First-principles data

Calculations on the reaction H2O(g) → O(surface) + H2(g) on Ge(100)-(2×1), with one Cl on each dimer atom, after adsorbing 3.1 O per nm² (1.28 nm² cell) with RPBE//r2SCAN+rVV10 (remark: r2SCAN+rVV10 missed its lab check on metals; a rebuilt layer, which a real surface needn't reach) yield an integral reaction energy at this coverage, averaged from zero coverage of 0.56 eV.
Calculations on a Li-for-Ge substitution in zinc-blende Ge0.5Si0.5 with DD-RSH-CAM yield a nearest-neighbour Li–Ge distance, charge state 0 of 2.51 Å and a displacement of Li from the lattice site in charge state 0 of 2.25 Å.
With HSE06 on r2SCAN geometries, we obtain for the nearest metal to an H on metal at an O vacancy holding one H (charge -1; with two electrons trapped on metals) in amorphous mixed oxide of indium, gallium and zinc in the atomic proportions 3:1:2 (remark: such values missed their lab check, which had only other elements; a learned potential made the glass; most sites may ionize in a larger cell; some sites aren't minima in HSE06; some sites include a lasting rearrangement of the glass; most sites are probably less stable than at charge +1) a mean absolute ¹¹⁵In NQCC (C_Q) for 7 sites occupied by In of 247 MHz, a minimum magnitude of the ¹¹⁵In quadrupolar coupling constant C_Q over 7 In sites of 141 MHz, a maximum magnitude of the ¹¹⁵In quadrupolar coupling constant C_Q over 7 In sites of 373 MHz, a 1σ dispersion in the magnitude of C_Q (e²qQ/h) for ¹¹⁵In over 7 indium sites of 82 MHz, an average of abs(C_Q) for indium-115 over the 4 sites where it is bound to 4 O and 1 H of 241 MHz and an average of abs(C_Q) for indium-115 over the 3 sites where it is bound to 5 O and 1 H of 254 MHz.
With r2SCAN+rVV10, we obtain for tetragonal (P42/nmc) HfO2 with N on 3.12% of the anion sites and compensating vacancies on 1.56% of the O sites (clamped to the polar phase's (001) plane at 0% biaxial strain, in its own lowest orientation, Hf32O61N2 cell) (remark: the tetragonal cell is distorted, and is tetragonal only on average) a volume per cation site of 33.25 Å³ and an average biaxial film stress σf (compressive negative) of 0.4 GPa.
With r2SCAN, we obtain for interstitial S in Ti2N (P42/mnm, no. 136) (most stable site, S takes a site of N and pushes that atom out, S next to 6 Ti, host N displaced off the lattice sites) (remark: rough, from a coarse k-mesh) a defect relaxation volume of 14.8 Å³.
Calculations on an N atom (in a molecule with no bond to the surface; bonded to C and Ta) of intact adsorbed Ta(NtBu)(NEt2)3 on β-Si3N4(0001) (6.0 NH2/nm², 6.0 NH/nm²) (coverage 0.67 per nm²) with r2SCAN+rVV10 yield a length of the N–C bond of 1.44 Å, a length of the N–Ta bond of 1.79 Å and a height h above the top non-H atom of the adsorbate-free slab of 3.7 Å.
With HSE06 ΔSCF on r2SCAN geometries, we obtain for an O atom (of a hydroxyl; neighbours Zn at 2.13 Å (which has 5 O), In at 2.17 Å (6 O), In at 2.27 Å (6 O); H at 0.978 Å; 0.98 Å from the defect) at interstitial H (charge +1; as a hydroxyl; nearest metals Zn at 2.4 Å, In at 2.5 Å, Zn at 2.5 Å, In at 2.9 Å and Zn at 3.1 Å) in amorphous ternary oxide containing indium and zinc in a mole ratio of 2 to 1 (remark: a learned potential made the glass; without the cell's charged background, about 0.2 eV higher per unit of positive charge) an O 1s BE shift vs. mean O BE of the defect-free film of 1.28 eV.
With HSE06, we obtain for a P-for-Si substitution paired with a Cl-for-C substitution in 4H-SiC (4H polytype, charge -1, spin 1/2, on the hexagonal site of C and the quasi-cubic site of Si, about C1 symmetry, nucleus: C with 4 Si at 1.84 to 1.89 Å, 1.84 Å from the atom with the most spin) a N↑ − N↓ in the atom's Voronoi cell of 0.034 electrons, a PAW-sphere s spin population of the atom of 0.003 electrons and a l = 1 component of the spin population in the atom's PAW sphere of 0.009 electrons.
Calculations on atomic Co adsorbed on Co/Si-terminated CoSi(100) precovered with 12.8 Si per nm² (1.17 nm² cell) with optB88-vdW//rev-vdW-DF2 (remark: the same calculation in rev-vdW-DF2 missed its lab check on clean surfaces; the surface itself rearranges) yield a formation energy with respect to Co(s) of -0.18 eV and an adsorption energy difference from the bare surface (positive if weaker) of -1.26 eV.
With PBEsol ΔSCF on r2SCAN+rVV10 geometries, we obtain for a C atom (bonded to 3 H and N; one of 8 alike) of intact adsorbed Ti(NMe2)4 on GaAs(110) (clean surface) (coverage 0.74 per nm²) (remark: its lab check passed, but had no case like this) a binding energy Eb of the carbon 1s level with respect to the vacuum level of the surface without adsorbates (calibrated to one measured line) of 291.12 eV.
Calculations on an O atom (of a hydroxyl; neighbours Zn at 2.08 Å (which has 5 O), In at 2.23 Å (6 O), In at 2.28 Å (7 O); H at 0.973 Å; 0.97 Å from the defect) at interstitial H (charge +1; as a hydroxyl; nearest metals Zn at 2.5 Å, In at 2.7 Å, Zn at 2.7 Å, In at 2.8 Å and Ga at 3.1 Å) in amorphous mixed oxide of indium, gallium and zinc in the atomic proportions 2:3:1 (1 eV broadening, energy scale calibrated to ZnO's measured peak) with r2SCAN with a full core hole (remark: such values missed their lab check; a learned potential made the glass; includes a lasting rearrangement of the glass) yield a rising-edge energy at 0.25 Mb in the O K-edge absorption spectrum of 533.30 eV, an E_centroid (O K-edge XAS, 528–548 eV) of 539.23 eV, a location of the 1st of 2 maxima in the O K-edge absorption cross-section of 536.9 eV and an energy of the 2nd of 2 maxima in the oxygen K-edge X-ray absorption spectrum of 543.1 eV.
Calculations on a surface Zn atom (bonded to 3 O, and to Cl of the adsorbate; 0.1 Å below the adsorbate-free surface's top heavy atom; one of 2 alike) beside intact adsorbed HfCl4 on unfunctionalized (10-10) face of ZnO in the wurtzite structure (coverage 0.75 per nm²) with PBEsol ΔSCF on r2SCAN+rVV10 geometries (remark: its lab check passed, but had no case like this; its calibration, in a metal, may not carry over) yield a binding energy Eb of the zinc 2p3/2 level with respect to the vacuum level of the surface without adsorbates (calibrated to one measured line) of 1026.98 eV.